Within PBEsol+D3, Sb8Se3S (P3m1) (remark: doubtful: it includes the strain energy of another functional's geometry) is found to have a heat of formation of -0.12 eV per atom. Within r²SCAN, GeSi$_{3}$ (C2) is found to have a heat of formation of 0.19 eV per atom. L12 ScPd3 (Pm-3m) was studied in GGA-PBEsol, where its heat of formation equals -0.87 eV per atom. Al$_{3}$As$_{2}$P (P3m1) was studied in DFT-LDA, where its heat of formation equals -0.54 eV per atom. FNV (Cmmm) was studied in r²SCAN+D3(BJ) (remark: not the ground state; doubtful: it includes the strain energy of another functional's geometry), where its heat of formation equals -1.70 eV per atom. Within DFT-LDA, PbSe$_{2}$Zn (P3m1) is found to have a heat of formation of -0.46 eV per atom. HfSi$_{6}$Ti$_{4}$Zr$_{5}$ (Amm2) was studied in GGA-PBEsol (remark: doubtful: it includes the strain energy of another functional's geometry), where its heat of formation equals -0.91 eV per atom. Fe$_{3}$Mn$_{4}$O$_{12}$Ti (Im-3) was studied in PBE+U, where its heat of formation equals -1.81 eV per atom. GeInSbTe$_{4}$ (I-4m2) was studied in SevenNet-0 (machine-learned potential), where its heat of formation equals -0.12 eV per atom. AgF$_{5}$NiRb (Imma) was studied in PBE+U, where its heat of formation equals -2.20 eV per atom. Within PET-OMat-S (machine-learned potential), Cu2MgSnSe4 (I-42m) is found to have a heat of formation of -0.52 eV per atom. Ba$_{2}$MnMoSe$_{6}$ (I4/m) was studied in DFT-LDA (remark: not the ground state; doubtful: it includes the strain energy of another functional's geometry), where its heat of formation equals -0.94 eV per atom. As$_{2}$CaCu$_{2}$O$_{8}$Sr$_{2}$ (I4/mmm) was studied in PBE+D3(BJ), where its heat of formation equals -1.57 eV per atom. Within GGA-PBE, O$_{4}$TiV (I-4m2) (starting structure Pmn2_1) (remark: doubtful: it includes the strain energy of another functional's geometry) is found to have a heat of formation of -2.64 eV per atom. 4H-CSi (P6$_{3}$mc) (P63mc starting geometry) was studied in r²SCAN (remark: doubtful: it includes the strain energy of another functional's geometry), where its heat of formation equals -0.36 eV per atom. Experimentally, it has a formation enthalpy of -66.6 kJ/mol (4H). Within LAK, AgAl$_{2}$Ti (P4/mmm) is found to have a heat of formation of -0.21 eV per atom. Within GGA-PBE, CuNi$_{2}$O$_{3}$ (Cmmm) (remark: doubtful) is found to have a heat of formation of -0.50 eV per atom. Within revPBE+D3, AlGaNP (Pmc2$_{1}$) (remark: doubtful: it includes the strain energy of another functional's geometry) is found to have a heat of formation of -0.66 eV per atom. Within GGA-PBE, Nb$_{2}$S$_{3}$Se (P3m1) (remark: doubtful: it includes the strain energy of another functional's geometry) is found to have a heat of formation of -1.04 eV per atom. Within SCAN, In4Te2SeS (Pm) (remark: doubtful: it includes the strain energy of another functional's geometry) is found to have a heat of formation of -0.51 eV per atom. Within GGA-PBEsol, BiGe$_{2}$InSe$_{5}$ (P3m1) (remark: doubtful: it includes the strain energy of another functional's geometry) is found to have a heat of formation of -0.35 eV per atom. Within GGA-PBEsol, defect chalcopyrite Ga$_{2}$HgSe$_{4}$ (I-4) is found to have a heat of formation of -0.49 eV per atom. Within GGA-PBEsol, ScTaCO (P-6m2) is found to have a heat of formation of -1.57 eV per atom. Within MACE-MPA-0 (machine-learned potential), GeNiPt$_{3}$Si$_{3}$ (Pm) is found to have a heat of formation of -0.58 eV per atom.